At the PBEsol level, a neutral platinum vacancy defect in Pt$_{3}$In$_{8}$Ga (Pm$\bar{3}$m, #221) (24-site supercell, all Δμ = 0 relative to the elemental phases) shows an energy of formation of 2.0 eV.

According to HSEsol, the (10$\bar{1}$0) face of Ga$_{3}$Al$_{2}$SbN$_{3}$As$_{3}$ (P31m, #157) (5.1 Å thick film) has a valence band maximum below the vacuum level of 4.8 eV.

According to PET-OMAD-S (machine-learned potential), Ta$_{2}$Ti$_{2}$Cu$_{3}$ (P3m1, #156) has an isotropic aggregate V$_{S}$ of 2.568 km s⁻¹ and a Θ$_{D}$ (elastic) of 351.3 K.

According to HSE06, Ru8Si3Ge9 (P1) (remark: doubtful: it includes the strain energy of another functional's geometry) has an alloy formation enthalpy from the P$\bar{4}$c2 parent compounds Ru$_{2}$Ge$_{3}$ and Ru$_{2}$Si$_{3}$ of 12.54 meV per atom.

According to HSEsol, a (001) slab of CaMgF$_{4}$ (slab thickness of about 8 Å, surface indexed in the ordered cell) has a valence band maximum below the vacuum level of 9.1 eV.

According to MACE-MPA-0 (machine-learned potential), Al3GaP2As2 (I4/mmm) has a bulk modulus B of 94 GPa.

At the r2SCAN level, a neutral platinum vacancy defect (site 5 of 5) in VPt$_{12}$Au$_{3}$ (P4/mmm, #123) (32-atom simulation cell) shows an average nearest-neighbor outward relaxation at the defect site of -0.043 Å and a largest displacement of a host atom of 0.169 Å.

According to r2SCAN+rVV10, Ti$_{5}$MnIr$_{6}$ (P2/m, #10) (remark: not the ground state) has a DOS within ~0.4 eV of E$_{F}$ of 0.623 states/eV per atom, a spin polarization near the Fermi level of -11.92 % and a maximum spin magnetic moment on a single atom of 3.977 μ_B.

According to r2SCAN, the (010) face of SrLaIr$_{2}$Ge$_{4}$ (Amm2, #38) (4.4 Å thick film) has an E$_{surf}$ of 1.0 J/m2.

According to PBEsol, SrNiTeO$_{6}$ (P312, #149) has a minimum optical phonon frequency ω$_{min}$ at the Γ point (imaginary modes negative) of 122.9 cm-1.

At the MS-B86bl level, Ni5Pt4 (I4/mmm) (remark: doubtful: it includes the strain energy of another functional's geometry) shows a ΔH$_{f}$ of -0.1 eV/atom.

According to HSE06, the (100) face of PdZn$_{3}$ (I4/mmm, #139) (5.5 Å thick film) has a theoretical energy band gap of 0.0 eV.